| formula | symmetry | method | remark | ΔH$_{mix}$ relative to CaPtO$_{3}$ (Cmcm) and BaPtO$_{3}$ (Cmcm) [meV/atom] |
|---|---|---|---|---|
| BaCaPt2O6 | Amm2 | DFT-LDA | doubtful: it includes the strain energy of another functional's geometry | 34.60 |